DFT results

Within DD-RSH-CAM, a F interstitial (F$_{i}$) in O2 Zr1 in #29 (remark: the guest may have taken a host atom's site; this charge state isn't settled) is found to have a d$_{NN}$(F–Zr) at q = +2 of 2.19 Å.